YSb2 (Pnma) by r²SCAN+rVV10 → mean Y Bader volume 16.5 Å³, mean Sb Bader volume 32.7 Å³
hexagonal SrPt4Ga6 (No. 187) by r2SCAN → bulk modulus B_0 132 GPa
rhombohedral CsLi6IrO6 (No. 166) by r2SCAN → mean Cs Bader volume 26.5 Å³, mean Li Bader volume 2.9 Å³, mean Ir Bader volume 11.8 Å³, mean O Bader volume 14.8 Å³
tetragonal LaFe4Ge6 (No. 121) by r2SCAN → Ge 4s electron count per atom (filled states) 1.5, centroid of the occupied Ge 4s PDOS (E_F = 0) -8.81 eV, Ge 4p electron count per atom (filled states) 2.7, centroid of the occupied Ge 4p PDOS (E_F = 0) -3.53 eV